Calculated properties

| Compound | System | Method | Remark | Ec − ε(2+/0) [eV] | ε(2+/0) − Ev [eV] |
|---|---|---|---|---|---|
| self-trapped holes (a peroxide at charge +2) in amorphous In-Ga oxide (In:Ga = 3:1) | on atoms within a few Å of an O site at the top of the valence band, originally bonded to In at 2.03 Å, In at 2.05 Å, In at 2.21 Å | HSE06 (relaxed in HSE06) | a learned potential made the glass; not checked against measurements, and a related check on crystals missed; one site in one model | 1.21 | 1.10 |